formula & system & functional & remark & isotropic ¹⁷O hyperfine coupling [MHz] & principal ¹⁷O hyperfine value (smallest in size) [MHz] & principal ¹⁷O hyperfine value (middle in size) [MHz] & principal ¹⁷O hyperfine value (largest in size) [MHz] \\
\hline
InGaZnO$_{4}$ (amorphous, quench rate = 3 K/ps) & O atom (neighbours Zn at 1.97 Å (which has 3 O), In at 2.16 Å (6 O), In at 2.22 Å (6 O), In at 2.34 Å (4 O); 2.93 Å from the defect) at an O vacancy with one H 4.1 Å away (charge 0; as H on metal; the missing O was bonded to 1 In, 1 Ga and 1 Zn; the metals nearest to the vacant site are In at 2.2 Å, Zn at 2.3 Å, In at 2.5 Å, Zn at 2.5 Å and Zn at 3.2 Å) & LAK on r2SCAN geometries & not checked against measurements; a learned potential made the glass; the structure isn't a minimum in HSE06; it may ionize in a larger cell; this form is never the stable one in HSE06 & -79.0 & -73.0 & -73.0 & -92.0 \\
amorphous gallium zinc oxide with an atomic Ga:Zn ratio of 1:1 & O atom (neighbours Ga at 1.89 Å (which has 3 O), Zn at 1.92 Å (4 O), Zn at 2.05 Å (4 O), Ga at 2.29 Å (5 O); 2.84 Å from the defect) at an O vacancy holding one H (charge 0; as H on metal; the missing O was bonded to 3 Ga; nearest metals Ga at 1.9 Å, Ga at 2.0 Å, Ga at 2.4 Å, Zn at 2.9 Å and Zn at 3.4 Å) & LAK on r2SCAN geometries & not checked against measurements; a learned potential made the glass; it may ionize in a larger cell; this form is never the stable one in HSE06 & -49.9 & -42.9 & -43.0 & -63.8 \\